Computed values

amorphous Si3N4 with surface densities of 4.3 NH2 and 4.3 NH per nm², reaction C5H9O2* + H2O → tBuCOOH + OH* at a full inhibitor layer of pivalic acid (bound by tBuCOOH + NH2* → C5H9O2* + NH3; 3.4 per nm²), in-plane cell area 1.16 nm², pressure of the gas 10 Pa by transition-state theory on r2SCAN+rVV10 (remark: this method missed its lab check on layers' densities and losses; its edge-sharing tetrahedra may be unusually reactive; one patch of a glass that a learned potential made; the slab has a lower form) => Arrhenius activation energy for product desorption into the gas phase at 250 °C 0.87 eV, log₁₀ of the Arrhenius prefactor for desorption of the gaseous reaction product, in s⁻¹, at 250 °C 17.7, log10 k in s⁻¹ for the product desorption step at 250 °C 9.2
amorphous SiO2 film surface with an areal OH density of 4.1/nm², reaction O-H* + AlMe2(OiPr) → O-AlMe2* + iPrOH (AlMe2(OiPr) = isopropoxodimethylaluminium) at a full inhibitor layer of (dimethylamino)trimethylsilane (bound by SiMe3(NMe2) + H* → SiC3H9* + C2H7N; 2.8 per nm²), less one molecule per cell,, in-plane cell area 1.45 nm², pressure of the gas 10 Pa by transition-state theory on r2SCAN+rVV10 (remark: not checked against measurements; one patch of a glass that a learned potential made; the slab has a lower form; with estimated vibrations) => Arrhenius activation energy for product desorption into the gas phase at 250 °C 0.56 eV, log₁₀ of the Arrhenius prefactor for desorption of the gaseous reaction product, in s⁻¹, at 250 °C 17.0, log10 k in s⁻¹ for the product desorption step at 250 °C 11.6
amorphous TiO2 film surface with an areal OH density of 4.1/nm², reaction C6H6N* + H2O → aniline + OH* at a full inhibitor layer of aniline (bound by aniline + OH* → C6H6N* + H2O; 2.7 per nm²), in-plane cell area 1.46 nm², pressure of the gas 10 Pa by transition-state theory on rev-vdW-DF2//r2SCAN+rVV10 (remark: r2SCAN+rVV10 missed its lab check on layers' densities and losses; one patch of a glass that a learned potential made) => Arrhenius activation energy for product desorption into the gas phase at 250 °C 0.63 eV, log10 k in s⁻¹ for the product desorption step at 250 °C 12.1
aminated m-HfO2(001) slab carrying bridge-bonded NH2 (3.8 nm⁻²) and bridge-bonded OH (3.8 nm⁻²), reaction NH2* + BuSH → SBu* + NH3 (BuSH = butanethiol), in-plane cell area 1.06 nm², pressure of the gas 10 Pa by transition-state theory on optB88-vdW//r2SCAN+rVV10 (remark: not checked against measurements; the slab has a lower form) => Arrhenius activation energy for product desorption into the gas phase at 250 °C 0.39 eV, log10 k in s⁻¹ for the product desorption step at 250 °C 12.5